We ran r²SCAN-D4//ωB97X-D3(BJ) on dissociative electron capture by ZrCl2(OH)2 in the gas phase giving ZrCl2(OH) + OH⁻ (remark: not checked against measurements) and found that its thermochemical threshold energy at 0 K is 3.67 eV. When the gas-phase reaction Pd(OAc)2 → Pd(OAc) + OAc is calculated with PBE0-D3(BJ), the Pd-O distance to the leaving ligand in the reactant is 2.031 Å, the total Wiberg-Mayer bond order to the leaving ligand is 0.80, the Bader charge on the leaving ligand in the reactant is -0.47 e and the electronic dissociation energy to unrelaxed fragments is 362 kJ/mol. We ran transition-state theory on r²SCAN+rVV10 on the reaction WF6 → WF5* + F* on clean TiN(100) (1.16 nm² cell, gas at 10 Pa) (remark: this method missed its lab check on sticking probabilities; the path was followed in a higher electronic state) and found that its Arrhenius activation energy of the reaction from the adsorbed state (250 °C) is 0.53 eV, its log10 of the prefactor of the reaction from the adsorbed state in s⁻¹ (250 °C) is 13.1, its log10 of the rate constant of the reaction from the adsorbed state in s⁻¹ (250 °C) is 8.0, its log10 of the reverse rate constant in s⁻¹ (250 °C) is -5.9 and its log10 of the reaction probability per collision (250 °C) is 0.0. We ran transition-state theory on rev-vdW-DF2//r²SCAN+rVV10 on the reaction O-H* + butanal → O-(butanal·H)* on hydroxylated m-ZrO2(-111) surface (4.5 bridging OH/nm²) (1.33 nm² cell, gas at 10 Pa) (remark: this method missed its lab check on sticking probabilities; includes a rearrangement of the surface) and found that its log10 of the rate constant of the reaction from the adsorbed state in s⁻¹ (250 °C) is 6.3. We ran DFT-r2SCAN on interfacial Al in the Mo(110)/SiO2(0001) coincidence interface (crystalline SiO2, α-quartz structure, O-terminated) (one solute atom per 1.19 nm², matched at 17:6 surface cells, rotated by 4.7°, SiO2 strained by -0.9% and -4.3%) (remark: not checked against measurements; an idealized interface, with no sites tried inside the SiO2; the partner has distorted) and found that its segregation energy from a substitutional site in bulk Mo (negative if bound) (most stable site) is -0.70 eV. We ran harmonic transition-state theory on rev-vdW-DF2 on splitting of chemisorbed AlH3I into adsorbed AlH2I and a hydrogen adatom on Al-terminated θ-CuAl2(001) (remark: this method missed its lab check on barriers) and found that its log10 of the forward rate constant in s⁻¹ (200 °C) is 6.9, its log10 of the forward rate constant in s⁻¹ (300 °C) is 8.0, its log10 of the forward rate constant in s⁻¹ (400 °C) is 8.9 and its log10 of the backward rate constant in s⁻¹ (300 °C, per site at unit coverages) is 10.1. When SiH2Cl2 adsorbed on bare anatase TiO2(101) (coverage 0.86 per nm², intact) is calculated with r²SCAN+rVV10 (remark: at best metastable, as a reacted form is lower in r2SCAN+rVV10), the shortest bond from adsorbate Cl to surface Ti is 2.95 Å, the largest change in Si-Cl bond length on adsorption is 0.022 Å and the largest change in Si-H bond length on adsorption is -0.008 Å. When an N interstitial at the Σ3 (111)[1-10] symmetric tilt grain boundary of CsCl-type NiAl (7.04 solute atoms per nm²) is calculated with r²SCAN + Landauer transport (remark: this method missed its lab check on pure metals' clean boundaries; may not be converged), the specific resistance added to the clean boundary's is 0.318 fΩ m², the specific resistance is 1.02 fΩ m², the mean electron reflection probability is 52.3 % and the Landauer conductance per area is 0.5143 ×10¹⁵ S/m². We ran RPBE//rev-vdW-DF2 on Mo(NH2)(CO)2* → Mo(CO)2* + NH2* on the Mo/N-terminated β-Mo2N(001) surface (remark: this method puts whole depositions too far uphill; the surface itself rearranges) and found that its reaction energy (each species adsorbed separately) is 0.49 eV. When the reaction N-W(NtBu)2(NMe2)* + NH3 → N-W(NtBu)2(NH2)* + HNMe2 (co-reactant's ligand exchange; following N-H* + W(NtBu)2(NMe2)2 → N-W(NtBu)2(NMe2)* + HNMe2; the grafted W is bonded to one NH of the surface) on β-Si3N4(0001) terminated with 6.0 NH2 and 6.0 NH groups per nm² (1.50 nm² cell) is calculated with r²SCAN+rVV10 (remark: this method missed its lab check on barriers), the activation barrier (from the adsorbed state) is 1.07 eV, the transition-state energy (relative to the separated reactants) is 0.71 eV, the reverse barrier (from the adsorbed products) is 0.85 eV and the overall barrier (largest rise from any state to a later one, desorption included) is 1.07 eV. We ran PBE0-D3(BJ) on gaseous GaH2(SH) and found that its Ga-H distance (centre to ligand) is 1.544 Å, its Ga-S distance (centre to ligand) is 2.190 Å, its intrinsic atomic orbital charge on the central Ga is 0.49 e and its Bader charge on the central Ga is 1.20 e. When the reaction C2H6* → 2 CH3* on Al-terminated γ-TiAl(110) is calculated with optB88-vdW//rev-vdW-DF2 (remark: not checked against measurements), the reaction energy (each species adsorbed separately) is 0.57 eV. We ran DFT-r2SCAN on a Ga atom (bonded to 4 O; 3.98 Å from the defect) at an O vacancy holding one H (charge -1; as H on metal; the missing O was bonded to 2 In and 1 Ga; nearest metals In at 2.0 Å, In at 2.0 Å, In at 3.4 Å, In at 3.4 Å and In at 3.5 Å) in amorphous In-Ga mixed oxide with a molar In-to-Ga ratio of 3:1 (remark: such values missed their lab check; a learned potential made the glass; metals trap two of the electrons, and in HSE06 such forms are almost never as stable as charge +1) and found that its quadrupole coupling C_Q of ⁷¹Ga is 14.9 MHz and its field-gradient asymmetry η is 0.80. We ran r²SCAN on r²SCAN+rVV10 geometries on a C atom (bonded to F, and to 2 Ru of the surface) of intact adsorbed CF on clean RuAl(110) (coverage 1.00 per nm²) (remark: at best metastable, as a reacted form is lower) and found that its Bader charge of C (ground state) is 0.01 e, its Bader charge of C (with the core hole, counting its charge) is -0.45 e and its adsorbate's gain of Bader electrons with the core hole (which overstates the charge transfer) is 1.17. We ran ωB97M-V//ωB97X-D3(BJ) on the gas-phase ion-pair formation e⁻ + HfF4(NH3) → HfF3(NH3)⁺ + F⁻ + e⁻ (remark: not checked against measurements) and found that its thermochemical threshold energy at 0 K is 9.53 eV. We ran r²SCAN-D4/SMD//B3LYP-D4 on the aqueous cleavage of the Sn-O bond of Sn(CH3)(OH)2-OSn(OH)2CH3 (a cluster model of a tin-oxo resist) by HF2⁻ with NH4⁺ (3 further explicit waters, etchant at 1 mol/L, its parts already together, a path on which the metal first binds the new group) (remark: this method missed its lab check; includes the metal's uptake of water; the metal may hold too few waters; forms with a further bridge, which can be much lower, were left out) and found that its Gibbs energy of the reactant complex relative to the separated reactants (25 °C) is -13.0 kJ/mol, its Gibbs energy of the first transition state relative to the separated reactants (Sn-F forms, 25 °C) is 0.0 kJ/mol, its Gibbs energy of the first intermediate relative to the separated reactants (with the bond whole and a new group other than water on the metal, 25 °C) is -47.3 kJ/mol, its Gibbs energy of the second transition state relative to the separated reactants (Sn-F forms, 25 °C) is -5.5 kJ/mol, its Gibbs energy of the second intermediate relative to the separated reactants (with the bond whole and a new group other than water on the metal, 25 °C) is -44.0 kJ/mol and its Gibbs energy of the third transition state relative to the separated reactants (2 H transfers, 25 °C) is -26.3 kJ/mol. When the elementary step Si2Cl6* → SiCl2SiCl3* + Cl* on NiSi(111) (Ni/Si termination, Si precoverage 2.6 nm⁻²) (1.16 nm² cell) is calculated with rev-vdW-DF2 (remark: this method missed its lab check on clean surfaces' barriers), the activation barrier from the adsorbed reactant is 0.40 eV, the reverse activation barrier from the separately adsorbed products is 1.33 eV and the energy of the transition state relative to the gas-phase reactant is -0.13 eV. We ran PBE0-D3(BJ) on r²SCAN+rVV10 geometries on one H2O molecule in amorphous-phase Zr2Al2O7 (at one cell's lowest site, centred 1.09 Å from the nearest atom of the undisturbed glass, closest contact H to O 1.35 Å) (remark: not checked against measurements; a learned potential made the glass; bonds of the glass change; for the intact gas, which may also react with the glass) and found that its solution energy (from the free gas, negative if bound) is -0.20 eV. When an In atom (neighbours O at 2.04, 2.08, 2.09 and 2.09 Å; H at 2.21 Å; nearest metal Zn at 3.12 Å; 2.21 Å from the defect) at interstitial H (charge 0; as H on metal; nearest metals Zn at 2.0 Å, In at 2.2 Å, Zn at 2.6 Å, In at 2.8 Å and In at 3.1 Å) in non-crystalline In–Ga–Zn oxide with [In]:[Ga]:[Zn] = 4:1:1 is calculated with LAK on r²SCAN geometries (remark: a learned potential made the glass; the structure isn't a minimum in HSE06; the isotropic part lacks core polarization; this form is never the stable one in HSE06), the isotropic ¹¹⁵In hyperfine coupling is -281 MHz, the principal ¹¹⁵In hyperfine value (smallest in size) is -259 MHz, the principal ¹¹⁵In hyperfine value (middle in size) is -289 MHz and the principal ¹¹⁵In hyperfine value (largest in size) is -294 MHz. When an O atom (bonded to 3 In and 1 Ga; 3.86 Å from the defect) at interstitial H (charge +1; as a hydroxyl; nearest metals Ga at 2.5 Å, In at 2.7 Å, In at 2.8 Å, Ga at 3.1 Å and In at 3.1 Å) in amorphous InGaZnO4 is calculated with LAK on r²SCAN geometries (remark: such values missed their lab check; a learned potential made the glass), the quadrupole coupling C_Q of ¹⁷O is 1.78 MHz. We ran r²SCAN+rVV10 on Zr-doped wurtzite Zn0.67Mg0.33O with Zr on 4.17% of cation sites and charge-compensating vacancies on 4.17% of cation sites (stress-free, one quasi-random Zn28Mg16Zr2O48 cell, single domain) (remark: not checked against measurements) and found that its piezoelectric constant e33 is 1.79 C/m², its piezoelectric constant e31 is -0.50 C/m², its piezoelectric constant e15 is -0.38 C/m² and its piezoelectric constant e31,f of a clamped film is -2.01 C/m². When the reaction Si-CH3 + HF → Si-F + CH4 of one molecule with one Si-CH3 bond in amorphous organosilicate dielectric (SiCOH) averaging 0.33 methyl groups per silicon atom (simulated as Si30C10O55H30) (lowest found in a search over such bonds) is calculated with r²SCAN+rVV10 (remark: barely checked against measurements; the glass is a bond-switching model; probably about 0.2 eV too low, to judge by coupled cluster on molecules), the transition-state energy (relative to the free gas and the empty glass) is 1.22 eV. When GdScO3 perovskite ((001) film at -3% biaxial strain, space group P21/m, pseudocubic axes a ≤ b) is calculated with r²SCAN+rVV10 (remark: not checked against measurements), the lattice constant a is 3.831 Å, the lattice constant b is 3.831 Å, the lattice constant c is 4.065 Å, the volume per formula unit is 59.58 Å³, the mean bond angle at the anions that join octahedra is 141.0 degrees and the largest deviation of a cell angle from 90° is 2.9 degrees. We ran r²SCAN+rVV10 on an MFM capacitor at V = 0 (film: Pca21 Hf0.5Zr0.5O2 (001), both electrodes: W (110)) (8 cation planes thick, ordered alloy, bcc W strained to fit the film, abrupt single-domain model, polarization counted from cubic fluorite, with Al in place of all the outermost cations and 1/2 O removed for each outermost cation at its top interface, at the bottom electrode) (remark: this method missed its lab check; includes any change in the interface's bonding) and found that its change in the electron barrier on polarization switching (pointing away from the electrode minus toward it) is -0.39 eV, its change in the electron barrier on polarization switching (pointing away from the electrode minus toward it, scaled to a thick film) is -0.41 eV and its effective screening length is -0.033 Å. We ran r²SCAN molecular dynamics on the recoil ejection of H from the surface of amorphous SiO2 with 4.1 Si-CH3 per nm² (kick along the outward normal to the H atom, which has 1 H-C bond to the surface and is outermost, 1.45 nm² cell at 0 K, one trajectory after a recoil of 5.086 eV) (remark: a learned potential made the glass) and found that its rise of the H (at 1.83 fs) is 0.53 Å, its rise of the H (at 4.27 fs) is 1.04 Å, its rise of the H (at 8.17 fs) is 1.51 Å, its rise of the H (at 16.93 fs) is 2.00 Å and its rise of the H (at 31.77 fs) is 2.56 Å. We ran B2GP-PLYP-D3(BJ)//ωB97X-D3(BJ) on electron-impact cracking of MoSCl2 gas to MoCl2⁺ + S + 2e⁻ (remark: not checked against measurements; spin-contaminated) and found that its thermochemical threshold energy at 0 K is 13.32 eV. We ran rev-vdW-DF2 on Cu(111) with one Cu atom 2.1 Å below the surface replaced by Hf (remark: this method missed its lab check on pure metals) and found that its substitution energy (Hf taken from solid Hf, Cu returned to solid Cu) is 0.18 eV and its segregation energy (from the like site 4.1 Å deep, negative if this site is favored) is -0.10 eV. When the reaction O-H* + MoOF4 → O-MoF4(OH)* on Cu2O(100) with a bridging OH density of 5.6 nm⁻², as a model of the native oxide on Cu (1.43 nm² cell) is calculated with optB88-vdW//r²SCAN+rVV10 (remark: r2SCAN+rVV10 missed its lab check on barriers), the transition-state energy (relative to the separated reactants) is -0.33 eV. We ran r²SCAN-D4//PBE0-D3(BJ) on the gas-phase reaction RuBr3 → RuBr2 + Br (remark: not checked against measurements; spin-orbit coupling is treated only roughly) and found that its bond dissociation enthalpy at 298 K is 234.4 kJ/mol. We ran RPBE//rev-vdW-DF2 on the reaction Ru(PhEt)(chd)* → Ru(chd)* + PhEt* on Ru(0001) precovered with 5.0 H per nm² (1.59 nm² cell, PhEt: ethylbenzene, chd: 1,3-cyclohexadiene) (remark: the search may have missed a lower arrangement of the layer; the path may rise further; any barrier to entering the layer is left out; only an estimate, as no saddle converged) and found that its energy of the transition state relative to the gas-phase reactant is 1.86 eV. When electron-impact cracking of B(O)H gas to BH⁺ + O + 2e⁻ is calculated with B2GP-PLYP-D3(BJ)//ωB97X-D3(BJ) (remark: not checked against measurements), the thermochemical threshold energy at 0 K is 19.15 eV. We ran DFT-HSE06 on oxygen interstitial defect in amorphous In-Ga-Zn oxide of metal composition In:Ga:Zn = 2:3:1 (at a site where it rests at charge 0 as a peroxide ion, with O bonded to Ga at 1.91 Å, In at 2.13 Å, and O bonded to Zn at 2.05 Å, In at 2.25 Å, In at 2.62 Å, Fermi level at the conduction band minimum, against ½O2) (remark: a learned potential made the glass; not checked against measurements, and a related check on crystals missed; one site in one model) and found that its formation energy (charge 0) is 1.10 eV and its formation energy (charge -2) is -1.01 eV.